{"compound": "pristine (0001) facet of Ru", "system": "ordered monolayer of the phosphonic acid C4H11O3P (R-PO(OH)2 → RPO3H* + ½ H2, R = butyl), packing density 3.17 molecules/nm², 1 per supercell", "method": "optB88-vdW on rev-vdW-DF2 geometries", "remark": "this kind of calculation missed its lab check; such changes were mostly too negative; noisy by about 0.05 eV", "work function shift ΔΦ on coating [eV]": -2.09}
{"compound": "F on O's site in amorphous Ga2O3", "system": "at an O site originally bonded to Ga at 1.86 Å, Ga at 1.89 Å, Ga at 1.96 Å", "method": "HSE06 (relaxed in HSE06)", "remark": "a learned potential made the glass; not checked against measurements; one site in one model", "ΔE for filling V_O with ½F2 (q = 0 → +1, E_F = E_CBM, negative if favorable) [eV]": -3.83}
{"compound": "gaseous C2Cl4", "system": "name: tetrachloroethylene", "method": "binary-encounter-Bethe (BEB) theory on Hartree-Fock orbitals with an ωB97M-V threshold", "remark": "not checked against measurements", "electron-impact total ionization cross section (TICS) at 10 eV [Å²]": 0.105, "electron-impact total ionization cross section (TICS) at 12 eV [Å²]": 0.427, "electron-impact total ionization cross section (TICS) at 15 eV [Å²]": 1.67, "electron-impact total ionization cross section (TICS) at 20 eV [Å²]": 4.99, "electron-impact total ionization cross section (TICS) at 30 eV [Å²]": 9.92, "electron-impact total ionization cross section (TICS) at 50 eV [Å²]": 14.1}
{"compound": "substrate-free HfO2 film with a thickness of 8 cation layers, cut parallel to the (011) plane of the polar Pca21 crystal", "system": "polar c axis, +1.5% in-plane biaxial strain, 1 OH⁻ on the P+ face and 1 H⁺ on the P− face per 38 Å²", "method": "r2SCAN+rVV10", "remark": "not checked against measurements", "cation layer 7–8 spacing (numbering from the +P face) [Å]": 1.556}
{"compound": "clean Si0.25Ge0.75(001)-2×1", "system": "band of the bend of SiH bonded to two Ge and Si (2 modes per cell) at the reacting site after the step Si2H6(g) → Si2H5* + H* (at the two atoms of one dimer (bare Si and bare Si)), A_cell = 2.5 nm²", "method": "PBEsol", "remark": "the product may have lower forms", "intensity-weighted band center in the harmonic approximation [1/cm]": 571}
{"compound": "gaseous CO2", "system": "name: carbon dioxide", "method": "ωB97M-V//ωB97X-D3(BJ)", "remark": "the ion is at best metastable", "O 2p component of the MO hosting the attached electron after geometry relaxation of the anion [%]": 37, "C 2p component of the MO hosting the attached electron after geometry relaxation of the anion [%]": 23, "C 2s component of the MO hosting the attached electron after geometry relaxation of the anion [%]": 20, "fraction of the excess-electron orbital not spanned by the occupied free-atom shells at the anion equilibrium geometry [%]": 20, "r_rms of the extra electron's orbital in the relaxed anion [Å]": 1.8}
{"compound": "gas-phase ion-pair formation e⁻ + TiCp(NMe2) → Ti(NMe2)⁺ + Cp⁻ + e⁻", "method": "ωB97M-V//ωB97X-D3(BJ)", "remark": "not checked against measurements", "thermochemical threshold at 0 K [eV]": 8.40}
{"compound": "Al", "space_group": "Fm-3m", "system": "Ir on Al's site at the intrinsic stacking fault on (111)", "method": "r2SCAN (VASP)", "remark": "this method missed its lab check; a relaxation didn't converge; the reference site may not be converged", "change in fault energy per 1% of sites, estimated for a dilute random solid solution [mJ/m²]": 7.1}